Computed values

Task: estimate the r²SCAN with spin–orbit coupling result for NbCoNi6 (C2/m).
Answer: Nb orbital magnetic moment (spin quantization axis along [1 0 −0.40]) -0.004 μ_B and Co orbital magnetic moment (spin quantization axis along [1 0 −0.40]) 0.095 μ_B